DFT results

crystal & case & theory & remark & mean adsorption energy per O atom (O taken from gaseous H2O minus H2, negative if exothermic) [eV] \\
\hline
layer of atomic O on the Si-terminated tetragonal MoSi2(112) surface & O coverage of 9.7 atoms/nm² & r2SCAN+rVV10 on rescaled rev-vdW-DF2 geometries & the same calculation in rev-vdW-DF2 missed its lab check on pure metals; the layer reconstructs the surface, and other reconstructions may be lower; metastable, as a structure with another adatom moved lies lower & -1.35 \\
atomic O adlayer on the Al-terminated RuAl(100) surface & O coverage of 5.6 atoms/nm² & rev-vdW-DF2 & this method missed its lab check on pure metals & -1.17 \\
a layer of atomic O on the Si-terminated IrSi(011) surface & axes b < a < c, 10.2 O atoms/nm² & r2SCAN+rVV10 on rescaled rev-vdW-DF2 geometries & the same calculation in rev-vdW-DF2 missed its lab check on pure metals; the layer reconstructs the surface, and other reconstructions may be lower & -0.69 \\